Simulation summary

crystal & symmetry & theory & formation energy [eV per atom] & experiment \\
\hline
orthorhombic MoIn$_{16}$Al$_{16}$Sb$_{31}$ & No. 35 & r2SCAN+rVV10 & -0.14 & - \\
tetragonal Fe$_2$Co$_3$Al & No. 129 & r2SCAN & -0.34 & - \\
alpha-Bi$_2$O$_3$ & - & r2SCAN+rVV10 & -1.25 & formation enthalpy -577 kJ/mol (298 K) \\
monoclinic Ni$_3$CdB$_2$ & No. 12 & r2SCAN & -0.19 & - \\